First-principles data

## Ge, nearest-neighbor N_Ge–Si_Ge pair, at the measured lattice, charge 0, spin 1/2, about Cs symmetry, nucleus: Ge with 3 Ge at 2.44 to 2.45 Å, with the most spin
HSE06 results
atomic spin population (Voronoi partitioning): 0.481 electrons
atomic s spin population ρ_s (PAW sphere): 0.047 electrons
site-projected net spin of p character (PAW sphere): 0.223 electrons
integrated d spin density inside the atomic PAW sphere: -0.001 electrons

## AlN, nearest-neighbor Si_Al–Ti_Al pair, charge 0, spin 1, about C1 symmetry, nucleus: Ti with 4 N at 2.06 to 2.18 Å, part of the defect and with the most spin
HSE06 results
atomic spin population (Voronoi partitioning): 1.597 electrons
atomic s spin population ρ_s (PAW sphere): 0.011 electrons
site-projected net spin of p character (PAW sphere): 0.011 electrons
integrated d spin density inside the atomic PAW sphere: 1.462 electrons

## bixbyite Y2O3, nearest-neighbor Ge_Y–V_O pair, charge -2, spin 1/2, on the Y site with 6 O at a mean 2.28 Å, about C1 symmetry, nucleus: Y with 5 O at 2.20 to 2.36 Å and 1 Ge at 2.94 Å, 2.94 Å from the atom with the most spin
r2SCAN on HSE06 geometries results
atomic spin population (Voronoi partitioning): 0.088 electrons

## monoclinic ZrO2, nearest-neighbor F_O–Sc_Zr pair, charge +1, spin 1/2, on the O site with 3 Zr at a mean 2.09 Å, about C1 symmetry, nucleus: F with 2 Zr at 2.18 to 2.29 Å and 1 Sc at 2.19 Å, part of the defect, 2.79 Å from the atom with the most spin
r2SCAN on HSE06 geometries results
atomic spin population (Voronoi partitioning): 0.007 electrons

## diamond cubic Si [Fd-3m], As on Si's site next to Se on Si's site, charge 0, spin 1/2, about C3v symmetry, nucleus: Se with 3 Si at 2.41 Å, part of the defect, 2.41 Å from the atom with the most spin
PBEsol on HSE06 geometries results
remark: probably depends on the cell's size
atomic spin population (Voronoi partitioning): 0.027 electrons

## cubic BN [F-43m], B_N, charge +1, spin 1/2, about Cs symmetry, nucleus: B with 3 B at 1.60 to 1.73 Å, part of the defect and with the most spin
HSE06 results
remark: the ground state is unsure
atomic spin population (Voronoi partitioning): 0.360 electrons
atomic s spin population ρ_s (PAW sphere): 0.012 electrons
site-projected net spin of p character (PAW sphere): 0.278 electrons

## hexagonal La2O3 [P-3m1], Zr on La's site next to interstitial O, charge +2, spin 1/2, about C1 symmetry, nucleus: O with 1 O at 1.33 Å, 1 Zr at 2.33 Å and 3 La at 2.57 to 2.97 Å, part of the defect and with the most spin
r2SCAN on HSE06 geometries results
atomic spin population (Voronoi partitioning): 0.421 electrons

## ferroelectric orthorhombic HfO2, nearest-neighbor C_O–Zr_Hf pair, charge -1, spin 1/2, on the O site with 4 Hf at a mean 2.18 Å, about C1 symmetry, nucleus: Hf with 6 O at 2.08 to 2.31 Å and 1 C at 2.22 Å, 2.22 Å from the atom with the most spin
DD-PBE0 on HSE06 geometries results
remark: this charge is never the stable one; the electron may be partly the host's own
atomic spin population (Voronoi partitioning): 0.041 electrons

## α-Al2O3, nearest-neighbor La_Al–Y_Al pair, charge -1, spin 1/2, about C1 symmetry, nucleus: La with 9 O at 2.18 to 3.06 Å, part of the defect, 3.37 Å from the atom with the most spin
HSE06 results
atomic spin population (Voronoi partitioning): 0.229 electrons
atomic s spin population ρ_s (PAW sphere): 0.004 electrons
site-projected net spin of p character (PAW sphere): 0.007 electrons
integrated d spin density inside the atomic PAW sphere: 0.138 electrons
f-projected spin magnetization within the atom's PAW sphere: 0.046 electrons

## zircon-type HfSiO4, nearest-neighbor Al_Si–P_Si pair, charge +1, spin 1/2, about Cs symmetry, nucleus: Al with 4 O at 1.70 to 1.81 Å, part of the defect, 1.81 Å from the atom with the most spin
DD-PBE0 on HSE06 geometries results
atomic spin population (Voronoi partitioning): -0.005 electrons

## cubic diamond (C), Ag_C, charge -1, spin 1, about C3v symmetry, nucleus: C with 4 C at 1.47 to 1.56 Å, 2.64 Å from the atom with the most spin, mean of 3 alike
r2SCAN on HSE06 geometries results
atomic spin population (Voronoi partitioning): -0.008 electrons

## tetragonal rutile SnO2, Ir_Sn, charge +2, spin 1/2, about D2h symmetry, nucleus: Sn with 6 O at 2.05 to 2.12 Å, 3.22 Å from the atom with the most spin, mean of 2 alike
PBEsol on HSE06 geometries results
atomic spin population (Voronoi partitioning): -0.001 electrons